An In atom (bonded to 6 O at 2.07 to 2.58 Å) in amorphous oxide with a metal composition of In:Ga:Zn = 5:1:6 (pristine, quenched model 6) was studied in LAK on r2SCAN geometries (remark: such values missed their lab check, which had only other elements; a learned potential made the glass), where its ¹¹⁵In NQCC (C_Q) equals 245 MHz. the product complex of the gas-phase protolysis Zr(N(CH3)2)4 + N2H4 → Zr(N(CH3)2)3(NH2NH) + HN(CH3)2 (singlet) was studied in PBE0-D3(BJ)//ωB97X-D3(BJ) (remark: not checked against measurements), where its ΔH(298 K) relative to separated reactants equals -77.6 kJ/mol.